Computed values

amorphous InGaO_x (In/Ga = 1/1), hydroxyl's O at interstitial H (charge +1)
functional: r²SCAN
remark: such values missed their lab check; a learned potential made the glass; some sites include a lasting rearrangement of the glass
mean abs(C_Q) of ¹⁷O over 32 sites: 5.51 MHz
minimum magnitude of the ¹⁷O quadrupolar coupling constant C_Q over 32 sites: 1.91 MHz
largest absolute ¹⁷O quadrupole coupling constant C_Q among 32 sites: 6.88 MHz
1σ width of the distribution of oxygen-17 quadrupolar coupling (C_Q) magnitudes over 32 sites: 1.16 MHz
magnitude of the ¹⁷O quadrupole coupling constant C_Q (e²qQ/h), mean of 5 sites bonded to 2 In: 5.80 MHz
mean magnitude of the ¹⁷O quadrupolar coupling constant C_Q over the 9 sites coordinated by 2 In and 1 Ga: 5.02 MHz

w-AlN, Ti–S complex (TiAl–SN), charge 0, spin 1, about C3v symmetry, nucleus: N with 4 Al at 1.93 to 1.94 Å and 1 Ti at 2.42 Å, 2.42 Å from the atom with the most spin
functional: HSE06
atomic p spin population ρ$_{p}$ (PAW sphere): 0.006 electrons

amorphous In-Zn oxide (In:Zn = 1:3), O atom (bonded to 2 In and 2 Zn; 2.83 Å from the defect) at an O vacancy (charge 0; the missing O was bonded to 2 In and 2 Zn; nearest metals In at 1.5 Å, In at 2.0 Å, Zn at 2.5 Å, Zn at 2.9 Å and Zn at 3.0 Å)
functional: LAK on r²SCAN geometries
remark: such values missed their lab check; a learned potential made the glass; includes a lasting rearrangement of the glass
nuclear quadrupole coupling constant C_Q of ¹⁷O: -3.19 MHz

forward step dmap* + HCOOH* → Hdmap* + HCOO* on nickel(111), Hdmap: 1-dimethylamino-2-propanol, dmap: 1-dimethylamino-2-propoxide
functional: RPBE//rev-vdW-DF2
remark: no saddle was found on the path
energy barrier of the proposed pathway from the isolated adsorbed reactants: 0.67 eV

fluorinated (001) surface of monoclinic HfO$_{2}$ with 7.6 bridging F per nm², recoil ejection of F from the surface, outermost F held by 2 F-Hf bonds to the surface, knocked at 50° to the outward normal with a random open azimuth, 13.85 eV recoil, single trajectory, 1.06 nm² slab cell, 0 K
functional: r²SCAN molecular dynamics
F restoring force (t = 6.95 fs): 2.51 eV/Å
F restoring force (t = 14.51 fs): 1.57 eV/Å
F restoring force (t = 22.83 fs): 1.14 eV/Å
F restoring force (t = 32.76 fs): 1.08 eV/Å
F restoring force (t = 43.23 fs): 0.82 eV/Å
F restoring force (t = 54.14 fs): 0.34 eV/Å

bilayer of boron phosphide on WSSe (Se-W-S from the bottom) sliding from AbA Bc to AbA Ca stacking, atomic planes listed from the bottom, A/B/C for anions, layers strained to share one in-plane unit cell
functional: HSE06-D3(BJ) on r²SCAN+rVV10 geometries
remark: not checked against measurements; only one of the two stackings is stable, so it can't switch
change in the vacuum-to-vacuum electric potential difference, top minus bottom: -23.6 mV
2D switchable OOP polarization (half the absolute change in dipole moment per area): 0.104 pC/m

clean GaAs(110) surface, surface Ga atom (bonded to 3 As, and to I of the adsorbate; 0.2 Å below the adsorbate-free surface's top heavy atom) beside reacted SiH2I2 (split into H2ISi (on As) and I (on Ga)), at a coverage of 0.74/nm²
functional: HSE06 ΔSCF on r²SCAN+rVV10 geometries
remark: its lab check passed, but had no case like this; other products may be lower
XPS chemical shift of Ga 2p3/2 from the substrate component: 0.20 eV

InGaZnO$_{4}$ (indium gallium zinc oxide) (space group No. 10), vacancy–N complex (VIn–NO), Ga and Zn ordered in rows, charge +1, spin 1/2, on the In site with 6 O at a mean 2.19 Å and the O site with 1 Ga and 3 In at a mean 2.15 Å, about C1 symmetry, nucleus: O with 1 N at 1.37 Å and 2 In at 2.21 to 2.26 Å, 1.37 Å from the atom with the most spin
functional: PBEsol on HSE06 geometries
isotropic hyperfine parameter a for ¹⁷O: -11.9 MHz
axial component of the ¹⁷O hyperfine tensor, (A∥ − A$_{iso}$)/2: -24.8 MHz
¹⁷O quadrupole coupling constant: -9.89 MHz
Voronoi spin population of the atom: 0.144 electrons

W (space group No. 229), Ga solute substituting for W at the 71° mixed dislocation with Burgers vector 1/2⟨111⟩, b = 1/2⟨111⟩, line direction ⟨111⟩, slip plane (110), defect spacing of 8.2 Å along the line
functional: GGA-PBEsol
remark: the same calculation in r2SCAN missed its lab check
defect–dislocation binding energy, positive for attraction: 0.93 eV

zero-bias junction of FE Hf$_{0.5}$Zr$_{0.5}$O$_{2}$(001) (Pca2_1) with O-terminated RuO$_{2}$(100) on both sides, 8 cation planes thick, ordered alloy, rutile RuO2 strained to fit the film, abrupt single-domain model, polarization counted from cubic fluorite, with 1/2 O added and 1/2 H added for each outermost cation at its top interface, polarized away from the top interface, planes counted from the interface that the polarization points away from
functional: r²SCAN+rVV10
remark: not checked against measurements; the film became distorted at an interface
DOS at the Fermi level in cation layer 1: 0.031 per eV per cation
DOS at the Fermi level in cation layer 2: 0.0020 per eV per cation
DOS at the Fermi level in cation layer 3: 0.00025 per eV per cation
DOS at the Fermi level in cation layer 4: 2.1e-05 per eV per cation
DOS at the Fermi level in cation layer 5: 1.8e-05 per eV per cation
DOS at the Fermi level in cation layer 6: 0.00017 per eV per cation

Mo(110)/w-ZnO(0001)/Mo(110) capacitor in short circuit, 8 cation planes, bcc Mo electrodes strained to the film, single domain
functional: LDA on r²SCAN+rVV10 geometries
remark: the same calculation in HSE06 missed its lab check; an interface reacted; carriers spilled into the film in r2SCAN+rVV10, so barriers and fields reflect a pinned band edge, not the interface
n-type Schottky barrier with polarisation pointing away from the interface: -0.77 eV
electron Schottky barrier height with polarization pointing toward the interface: -0.73 eV
p-type Schottky barrier with polarisation pointing away from the interface: 1.52 eV
hole barrier height for polarization directed toward the interface: 1.48 eV

elementary step CH$_{2}$N* → HCN* + H* at the Co/Si-terminated (110) surface of CoSi$_{2}$
functional: r²SCAN+rVV10//rev-vdW-DF2
remark: the same calculation in rev-vdW-DF2 missed its lab check
activation energy from the adsorbed reactant: 1.13 eV